First-principles data

reaction Ru(cymene)(chd)* → Ru(cyclo[CH2CHCHCHCHCH])(cymene)* + H* on Ru(10-15) precovered with 0.6 cymene per nm², 1.69 nm² cell, chd: 1,3-cyclohexadiene, cymene: p-cymene / rev-vdW-DF2 (remark: this method missed its lab check on clean surfaces' barriers; the barrier may be far too high, as the path may not begin at the reactant's lowest pose; the layer rearranges into a higher form than its reference, and a lower one may exist; the search may have missed a lower arrangement of the layer) / apparent activation energy relative to the gas-phase reactant -4.60 eV / TS energy shift, covered minus clean surface, gas-referenced 0.98 eV
loss of one H atom from adsorbed HCOOH to the Mo(110) surface, leaving COOH* and H*, at a CO precoverage of 7.1 per nm², A = 1.12 nm² / rev-vdW-DF2 (remark: this method missed its lab check on clean surfaces' barriers; the barrier may be too high, as the path starts above the reactants' lowest state; any barrier to entering the layer is left out) / apparent activation energy relative to the gas-phase reactant -1.00 eV